Computed values

* CuInF5 (C2/c): r²SCAN+U maximum spin moment within an atomic sphere 0.81 μB, average spin splitting within 1 eV below the valence band maximum 0.043 eV, average spin splitting within 1 eV above the conduction band minimum 0.049 eV, energy of the lowest competing magnetic order relative to the lowest altermagnetic order -0.2 meV per magnetic atom
* Sr4Mn3O10 (Cmce, #64): r²SCAN+U maximum spin moment within an atomic sphere 2.53 μB, average spin splitting within 1 eV below the valence band maximum 0.006 eV, average spin splitting within 1 eV above the conduction band minimum 0.003 eV
* Rb2MnVS4 (Fddd, #70): r²SCAN+rVV10 maximum spin moment within an atomic sphere 3.79 μB
* UCrC2 (Pnma): r²SCAN maximum spin moment within an atomic sphere 1.49 μB, energy of the lowest competing magnetic order relative to the lowest altermagnetic order -66 meV per magnetic atom
* Sc2Mn12P7 (P-6, #174): r²SCAN maximum spin moment within an atomic sphere 3.58 μB
* Ba2PbNpO6 (C2/m, #12): r²SCAN+U maximum spin moment within an atomic sphere 1.10 μB
* ScMnSi (P4/nmm, #129): r²SCAN maximum spin moment within an atomic sphere 3.30 μB
* CdMoO2(PO4) (P21/c): r²SCAN+U maximum spin moment within an atomic sphere 0.45 μB, average spin splitting within 1 eV below the valence band maximum 0.009 eV, average spin splitting within 1 eV above the conduction band minimum 0.008 eV, energy of the lowest competing magnetic order relative to the lowest altermagnetic order 0.3 meV per magnetic atom
* CaLaCr2O6 (Pmn21, #31): r²SCAN+U maximum spin moment within an atomic sphere 2.24 μB, energy of the lowest competing magnetic order relative to the lowest altermagnetic order -5.0 meV per magnetic atom
* NbMn4Fe (F-43m, #216): r²SCAN maximum spin moment within an atomic sphere 3.19 μB
* FeCuSb4 (P2/m, #10): r²SCAN maximum spin moment within an atomic sphere 1.96 μB
* Gd3RuO7 (Cmcm): r²SCAN maximum spin moment within an atomic sphere 6.88 μB, energy of the lowest competing magnetic order relative to the lowest altermagnetic order -1.4 meV per magnetic atom
* PtCrTe4 (P2/m, #10): r²SCAN+rVV10 maximum spin moment within an atomic sphere 3.05 μB
* CrPd6Cu5 (Cmmm, #65): r²SCAN maximum spin moment within an atomic sphere 3.17 μB
* YMnB4 (Pbam, #55): r²SCAN maximum spin moment within an atomic sphere 2.22 μB, energy of the lowest competing magnetic order relative to the lowest altermagnetic order -1.1 meV per magnetic atom
* CoZn3 (P63/mmc, #194): r²SCAN maximum spin moment within an atomic sphere 1.50 μB
* FeON (I4/mmm, #139): r²SCAN maximum spin moment within an atomic sphere 3.41 μB
* Mn2PdTe4 (C2/m, #12): r²SCAN maximum spin moment within an atomic sphere 3.97 μB
* Hf2FeCu3Al2 (P3m1, #156): r²SCAN maximum spin moment within an atomic sphere 1.66 μB
* RbGdW2O8 (C2/c, #15): r²SCAN maximum spin moment within an atomic sphere 6.87 μB
* Ca2FeSn2 (C2/m, #12): r²SCAN maximum spin moment within an atomic sphere 2.97 μB
* BaMnSnF6 (P3, #143): r²SCAN+U maximum spin moment within an atomic sphere 4.21 μB
* Hf2Zr3Co2 (C2/m, #12): r²SCAN maximum spin moment within an atomic sphere 0.91 μB
* ZrVCr (Imma, #74): r²SCAN maximum spin moment within an atomic sphere 2.27 μB, average spin splitting within 1 eV below the valence band maximum 0.125 eV, average spin splitting within 1 eV above the conduction band minimum 0.13 eV, maximum spin polarisation of the current 33 %, energy of the lowest competing magnetic order relative to the lowest altermagnetic order 16 meV per magnetic atom